At the level of a mean-field microkinetic model on rev-vdW-DF2 (worse than guessing on published processes), Cu deposition on the (111) face of Cu via thermal ALD half-cycles of Cu(acac)2 and (CH3)3CNH2 (doses: 10 Pa for 2 s then 100 Pa for 10 s, with 5 s purges, acac: acetylacetonate) (remark: this model missed its lab check; the precursor already loosens a ligand as it lands; the model has no sink for the precursor's carbon, so any that stays limits growth; no growth of Cu, with solid C favoured; that may be false, as this functional puts deposition too far uphill) shows a net Cu growth per cycle at 300 °C of 0.00 atoms/nm² and a net Cu growth per cycle at 400 °C of 0.00 atoms/nm².